First-principles data

Within rev-vdW-DF2, monoclinic ordered PbSnTe1.5Se0.5 (Cm) (remark: doubtful: the cell and its end members may not have kept one structure) is found to have an energy of mixing from PbSnSe2 and PbSnTe2 in the P21/m structure of 41.04 meV/atom.

monoclinic ordered PbSnTe1.25Se0.75 (Cm) was studied in r²SCAN+rVV10 (remark: doubtful: the cell and its end members may not have kept one structure), where its energy of mixing from PbSnSe2 and PbSnTe2 in the P21/m structure equals 34.34 meV/atom.